tetragonal barium manganese germanide (BaMn2Ge2) (I4/mmm, No. 139)
functional: DFT (r2SCAN)
volume: 21.9 Å³ per atom

monoclinic intermetallic Sr3Zn2Bi4 (C2/m, No. 12)
functional: r²SCAN+rVV10
density ρ: 7.26 g/cm³
decomposition energy ΔEd (compound minus competing phases): 25 meV/atom
cohesive energy: 2.86 eV per atom
electronic DOS g(EF): 0.17 per eV per atom